DFT results

Cl–Si(100)(2×1) with one Si–Cl bond per dimer atom, C atom (in C8H24N4Zr; bonded to 3 H and N; one of 8 alike) of reacted Zr(NMe2)4 (split into C6H18ClN3Zr (with Cl from the slab, with no bond to the surface) and C2H6N (on Si)), surface concentration Γ = 0.85 nm⁻²
functional: HSE06 ΔSCF on r2SCAN+rVV10 geometries
remark: not checked against measurements; other products may be lower
core-level C 1s binding-energy shift (relative to C bonded to 3 H and N in gaseous Zr(NMe2)4): 0.17 eV

bare monoclinic ZrO2(-111), C atom (in C3H9Si; bonded to 3 H and Si; one of 3 alike) of the adsorbed product of the step SiMe3(NMe2) → SiMe3* + NMe2*, coverage 0.75 per nm²
functional: PBEsol ΔSCF on r2SCAN+rVV10 geometries
remark: not checked against measurements; the product may have lower forms
core-level C 1s binding-energy shift (relative to C bonded to 3 H and Si in gaseous SiMe3(NMe2)): -0.36 eV

OH-terminated α-cristobalite SiO<sub>2</sub>(101) bearing 4.9 single Si–OH groups per square nanometer, C atom (bonded to 2 H, N and C) of intact adsorbed AlH3(NEtMe2), surface concentration Γ = 0.61 nm⁻²
functional: HSE06 ΔSCF on r2SCAN+rVV10 geometries
remark: not checked against measurements
core-level C 1s binding-energy shift (relative to C bonded to 2 H, N and C in gaseous AlH3(NEtMe2)): -0.42 eV

amorphous InGaZnO<sub>4</sub> with 6.9 OH groups/nm², C atom (in C3H9Si; bonded to 3 H and Si; one of 3 alike) of reacted SiMe3Cl (split into C3H9Si (on O) and Cl (on In)), surface concentration Γ = 0.86 nm⁻²
functional: HSE06 ΔSCF on r2SCAN+rVV10 geometries
remark: not checked against measurements; one small patch, and a learned potential made the glass; the surface is metastable, as it has a lower form; other products may be lower
core-level C 1s binding-energy shift (relative to C bonded to 3 H and Si in gaseous SiMe3Cl): -0.70 eV

clean (0001)-oriented α-Al<sub>2</sub>O<sub>3</sub> surface, C atom (bonded to 2 H, C and Zn, and to Al of the surface; C-C 1.54 Å, C-Zn 2.02 Å, C-surface Al 2.31 Å) of intact adsorbed ZnEt2, surface concentration Γ = 0.73 nm⁻²
functional: PBEsol ΔSCF on r2SCAN+rVV10 geometries
remark: not checked against measurements; at best metastable, as a reacted form is lower
core-level C 1s binding-energy shift (relative to C bonded to 2 H, C and Zn in gaseous ZnEt2): 0.56 eV

Si<sub>0.5</sub>Ge<sub>0.5</sub>(100)-(2×1):H with one H per dimer atom, C atom (in C2H5O; bonded to 2 H, O and C) of reacted MeCHO (turned into C2H5O (with H from the slab, on Si)), surface concentration Γ = 0.82 nm⁻²
functional: r2SCAN ΔSCF on r2SCAN+rVV10 geometries
remark: not checked against measurements; one random arrangement of the alloy; other products may be lower
core-level C 1s binding-energy shift (relative to C bonded to H, O and C in gaseous MeCHO): -3.20 eV
initial-state part of the C 1s shift (relative to C bonded to H, O and C in gaseous MeCHO): -0.82 eV
final-state (screening) part of the C 1s shift (relative to C bonded to H, O and C in gaseous MeCHO): -2.38 eV

beta-N<sub>4</sub>Si<sub>3</sub> [P6<sub>3</sub>/m], C-vacancy pair (C<sub>Si</sub>–V<sub>N</sub>), charge +1, on the N site with 3 Si at 1.73 Å, atom: C with 3 N at 1.38 to 1.40 Å, part of the defect
functional: HSE06 ΔSCF on r2SCAN geometries
remark: such values missed their lab check
core-level C 1s binding-energy shift (relative to C on Si's site at charge 0): 0.19 eV

hydroxylated monoclinic HfO<sub>2</sub>(-111) surface (2.3 terminal OH/nm², 2.3 bridging OH/nm²), C atom (in C6H6N; bonded to H and 2 C; one of 5 alike) of the adsorbed product of the step OH* + aniline → NHPh* + H2O, surface concentration Γ = 0.76 nm⁻²
functional: r2SCAN ΔSCF on r2SCAN+rVV10 geometries
remark: not checked against measurements; the product may have lower forms
core-level C 1s binding-energy shift (relative to C bonded to H and 2 C in gaseous aniline, 1.39 and 1.40 Å from its heavy neighbours): -0.63 eV
initial-state part of the C 1s shift (relative to C bonded to H and 2 C in gaseous aniline, 1.39 and 1.40 Å from its heavy neighbours): 0.61 eV
final-state (screening) part of the C 1s shift (relative to C bonded to H and 2 C in gaseous aniline, 1.39 and 1.40 Å from its heavy neighbours): -1.24 eV

bare (0001)-oriented ruthenium surface, C atom (bonded to 3 H and N; one of 6 alike) of intact adsorbed ZrCp(NMe2)3, surface concentration Γ = 0.99 nm⁻²
functional: r2SCAN ΔSCF on r2SCAN+rVV10 geometries
remark: not checked against measurements
core-level C 1s binding-energy shift (relative to C bonded to 3 H and N in gaseous ZrCp(NMe2)3, after adding the adsorbate-free surface's work function): -0.16 eV
initial-state part of the C 1s shift (relative to C bonded to 3 H and N in gaseous ZrCp(NMe2)3, after adding the adsorbate-free surface's work function): 2.48 eV
final-state (screening) part of the C 1s shift (relative to C bonded to 3 H and N in gaseous ZrCp(NMe2)3, after adding the adsorbate-free surface's work function): -2.64 eV

bare (110)-oriented molybdenum surface, C atom (in C3H9Si; bonded to 3 H and Si) of the adsorbed product of the step SiMe3(NMe2) → SiMe3* + NMe2*, surface concentration Γ = 0.89 nm⁻²
functional: RPBE ΔSCF on r2SCAN+rVV10 geometries
remark: not checked against measurements; the product may have lower forms
core-level C 1s binding-energy shift (relative to C bonded to 3 H and Si in gaseous SiMe3(NMe2), after adding the adsorbate-free surface's work function): -1.25 eV

pristine RuAl(110), C atom (in CH3In; bonded to 3 H and In) of reacted InMe3 (split into CH3In (on Al and Ru) and 2 × CH3 (on Al and Ru)), surface concentration Γ = 1.00 nm⁻²
functional: PBEsol ΔSCF on r2SCAN+rVV10 geometries
remark: not checked against measurements; other products may be lower; a charge-transfer final state, so the main line may lie higher
core-level C 1s binding-energy shift (relative to C bonded to 3 H and In in gaseous InMe3, after adding the adsorbate-free surface's work function): -0.83 eV